Simulation summary

Crystal; Symmetry; Theory; Result
LaAuSbS; R-3m; r²SCAN+rVV10; "La 5d PDOS at E_F (states/eV/La atom) 0.22; La 4f PDOS at E_F (states/eV/La atom) 0.054; Au 5d PDOS at E_F (states/eV/Au atom) 0.094; Sb 5s PDOS at E_F (states/eV/Sb atom) 0.020; Sb 5p PDOS at E_F (states/eV/Sb atom) 0.47; S 3p PDOS at E_F (states/eV/S atom) 0.063"
Rh2ScCa; P4/mmm; r2SCAN meta-GGA; "Ca 3d PDOS at E_F (states/eV/Ca atom) 0.21; Sc 3d PDOS at E_F (states/eV/Sc atom) 0.28; Rh 4d PDOS at E_F (states/eV/Rh atom) 0.21"